DFT results

r2SCAN gives a Ga atom (bonded to 5 O; 2.07 Å from the defect) at an O vacancy holding two H (charge 0; as two H on metals; the missing O was bonded to 3 Ga; nearest metals Ga at 1.6 Å, Ga at 2.1 Å, Ga at 2.8 Å, Ga at 2.9 Å and Zn at 3.3 Å) in amorphous InGaZnO₄ generated with a cooling rate of 3 K/ps (remark: such values missed their lab check; a learned potential made the glass; includes a lasting rearrangement of the glass) a quadrupole coupling C_Q of ⁷¹Ga of 21.4 MHz and a field-gradient asymmetry η of 0.89.